First-principles data

## wurtzite GaN in P63mc, S on N's site, charge +1
DFT-r2SCAN results
S off-site displacement Δr: 0.03 Å

## rutile GeO2, S at the O position, neutral
DFT-r2SCAN results
S off-site displacement Δr: 0.29 Å

## diamond-cubic Ge in Fd-3m, S on Ge's site, charge +1, 1 unpaired electron
DFT-r2SCAN results
S off-site displacement Δr: 0.02 Å